Calculated properties

amorphous InGaZnO4 with 6.9 OH per nm², surface Ga atom (bonded to 3 O, and to C of the adsorbate; 1.1 Å below the adsorbate-free surface's top heavy atom) beside intact adsorbed CF2, coverage 0.86 per nm² by r2SCAN ΔSCF on r2SCAN+rVV10 geometries (remark: its lab check passed, but had no case like this; one small patch, and a learned potential made the glass; the surface is metastable, as it has a lower form; its calibration, in a metal, may not carry over; a bond of the surface opens) -> Ga 2p3/2 BE (vs. E_vac of the adsorbate-free surface, one-point calibration to experiment) 1122.12 eV